{"compound": "monoclinic AgLaCaSe₃", "space_group": "#11", "method": "LDA", "average electron effective mass [mₑ]": 0.44}
{"compound": "monoclinic PbMgBr₄", "space_group": "#10", "system": "two-dimensional (2D) nanosheet, 2 layers", "method": "HISS", "average electron effective mass [mₑ]": 0.38}
{"compound": "monoclinic Al₃GaP₂Sb₂", "space_group": "#8", "method": "TM", "average electron effective mass [mₑ]": 0.24}
{"compound": "LuTaO4", "space_group": "C2/m", "method": "GGA-PBEsol", "average electron effective mass [mₑ]": 1.01}
{"compound": "monoclinic Ga₂InSc₂N₅", "space_group": "#12", "method": "LDA", "remark": "doubtful", "average electron effective mass [mₑ]": 0.52}
{"compound": "tetragonal GaCd₂CuS₄", "space_group": "#121", "method": "r²SCAN", "average electron effective mass [mₑ]": 0.15}
{"compound": "orthorhombic V₂O₅", "space_group": "#59", "method": "r2SCAN+rVV10", "remark": "doubtful: it relaxed to a cell whose proportions differ from the given one's by over 8%", "average electron effective mass [mₑ]": 2.68}
{"compound": "rhombohedral Bi₂MgTe₄", "space_group": "#166", "system": "two-dimensional (2D) nanosheet, 2 layers", "method": "HSE06+D3", "average electron effective mass [mₑ]": 0.11}
{"compound": "UO2F2", "space_group": "R-3m", "method": "HISS", "remark": "doubtful", "average electron effective mass [mₑ]": 7.06}
{"compound": "triclinic GaPTe₂Se₂", "space_group": "#1", "method": "HSE", "average electron effective mass [mₑ]": 0.63}
{"compound": "Cs2PtBi2", "space_group": "Cmcm", "method": "GGA-PBEsol", "average electron effective mass [mₑ]": 0.18}
{"compound": "trigonal AuLaAsH", "space_group": "#156", "method": "GGA-PBEsol", "remark": "doubtful: the gap is so narrow that the bands may be inverted", "average electron effective mass [mₑ]": 0.65}
{"compound": "rhombohedral Zn₂HgMgS₄", "space_group": "#160", "method": "LDA", "average electron effective mass [mₑ]": 0.13}
{"compound": "cubic K2SiF6", "space_group": "Fm-3m", "method": "LDA", "average electron effective mass [mₑ]": 0.56}
{"compound": "monoclinic Cr₃Rb₂CsSe₆", "space_group": "#8", "method": "GGA-PBEsol", "remark": "doubtful", "average electron effective mass [mₑ]": 0.42}
{"compound": "orthorhombic Al₄GaPAs₄", "space_group": "#44", "method": "r²SCAN", "remark": "doubtful", "average electron effective mass [mₑ]": 0.33}